1. MoO$_2$F$_2$_ads + Si(CH$_3$)$_3$_ads → MoO$_2$F_ads + SiF(CH$_3$)$_3$_ads over Mo(110): optB88-vdW//rev-vdW-DF2 (remark: this method puts whole depositions too far uphill) reaction energy for separately adsorbed reactants and products 0.13 eV
2. a-Al$_2$O$_3$ (7.2 OH/nm²), reaction O-H* + Mo(cht)(CO)3 → O-Mo(CO)3(cht·H)* (Mo(cht)(CO)3 = tricarbonyl(cycloheptatriene)molybdenum), cell footprint 1.11 nm²: optB88-vdW//r²SCAN+rVV10 (remark: not checked against measurements; includes a surface proton's move; one patch of a glass that a learned potential made; the slab has a lower form) ΔE$_{rxn}$ (separated reactants → adsorbed products, surface annealed) -0.59 eV
3. reaction SiCl$_3$F(a) → SiCl$_2$F(a) + Cl(a) on PtSi(011), Si termination, b < a < c axis convention: rev-vdW-DF2 (remark: not checked against measurements) reaction energy for separately adsorbed reactants and products -1.38 eV
4. NH$_2$N(ads) → NH$_2$(ads) + N(ads) on the W(110) surface: optB88-vdW//rev-vdW-DF2 (remark: not checked against measurements) reaction energy for separately adsorbed reactants and products -2.02 eV
5. surface reaction c-C6(ads) → chain-C6(ads) on TaSi$_2$(10$\bar{1}$2) with Si termination, chain-C6: a chain of bare carbon atoms, ring-C6: a ring of bare carbon atoms: r²SCAN+rVV10//rev-vdW-DF2 (remark: not checked against measurements; the surface itself rearranges) reaction energy for separately adsorbed reactants and products -1.05 eV
6. bare TiN(100), reaction MoF6 → MoF5* + F* at a full inhibitor layer of 3-hexyne (bound by hexyne → C6H9* + ½ H2; 2.8 per nm²), less one molecule per cell,, 1.78 nm² cell: rev-vdW-DF2//r²SCAN+rVV10 (remark: not checked against measurements; its electronic state is in doubt) energy of the adsorbed products relative to the separated reactants -5.40 eV
7. formation of SiI$_3$* and an adsorbed chlorine atom from SiClI$_3$* on silicon-terminated C49-type TiSi$_2$(021) (Miller indices for a < c < b): r²SCAN+rVV10//rev-vdW-DF2 (remark: not checked against measurements; the surface itself rearranges; an adsorbate has partly split) reaction energy for separately adsorbed reactants and products -1.44 eV
8. Si(100)-(2×1):H with one H on each dimer atom, etch step (*Si)SiCl3 + Cl(g) → *Si• + SiCl4(g) (Cl• breaking the last Si-Si back bond; once the site has reacted with 2 HCl), simulation cell with a 1.18 nm² cross-section parallel to the surface: HSE06-D3(BJ)//r²SCAN+rVV10 (remark: not checked against measurements; without the halogen atom's spin-orbit coupling) energy of the separated products relative to the separated reactants -1.94 eV
9. the reaction HCO* → CH* + O* on Al-terminated Al3Ta(110): optB88-vdW//rev-vdW-DF2 (remark: not checked against measurements) reaction energy for separately adsorbed reactants and products -1.77 eV
10. clean Si(001)-(2×1) surface, ε$_{xx}$ = ε$_{yy}$ = +3.0%, reaction N (adatom) + Si (top layer) → N (top layer) + Si (adatom) (an adatom's exchange into the top layer), cell cross-section 2.51 nm² parallel to the surface: rev-vdW-DF2//r²SCAN+rVV10 (remark: not checked against measurements; a bare dimer is flat rather than buckled in some state; on this stretched face a flat dimer may be lower) reaction energy 0.64 eV
11. clean Cu(111), reaction Hf(NMe2)4 → C8H23HfN4* + H* (by C-H scission; Hf(NMe2)4 = tetrakis(dimethylamido)hafnium) at a full inhibitor layer of butanethiol (bound by BuSH → C4H9S* + ½ H2; 6.1 per nm²), less one molecule per cell,, cell footprint 1.48 nm²: r²SCAN+rVV10 (remark: not checked against measurements; a product has no bond to the surface, and might desorb) energy of the adsorbed products relative to the separated reactants 0.57 eV
12. NH$_3$* + O* → NH$_2$* + OH* on Si-terminated CoSi$_2$(111): r²SCAN+rVV10//rev-vdW-DF2 (remark: not checked against measurements) reaction energy for separately adsorbed reactants and products -0.68 eV
13. reaction MoCp(NH)* → Mo(NH)* + (Cp)* on Mo/N-terminated β-Mo2N(001): r²SCAN+rVV10//rev-vdW-DF2 (remark: this method puts whole depositions too far uphill; the program warned about an electronic state) reaction energy for separately adsorbed reactants and products 1.45 eV
14. a-HfO$_2$ (6.7 OH/nm²), reaction OH* + EtSH → SEt* + H2O (EtSH = ethanethiol), cell footprint 1.19 nm²: optB88-vdW//r²SCAN+rVV10 (remark: not checked against measurements; one patch of a glass that a learned potential made) energy of the adsorbed products relative to the separated reactants -0.78 eV, reaction energy to the fully separated products, referenced to the separated reactants 0.11 eV, reaction energy including product desorption, relative to the separated reactants, with the surface annealed 0.02 eV, desorption energy of the gaseous by-product 0.90 eV
15. the reaction C2H2* → CHC* + H* on Si-terminated hexagonal MoSi2(10-11): optB88-vdW//rev-vdW-DF2 (remark: not checked against measurements) reaction energy for separately adsorbed reactants and products 0.10 eV
16. CH$_3$NCH$_2$* → CH$_3$NCH* + H* on the Al-terminated Al$_3$Ti(110) surface: rev-vdW-DF2 (remark: not checked against measurements) reaction energy for separately adsorbed reactants and products 0.15 eV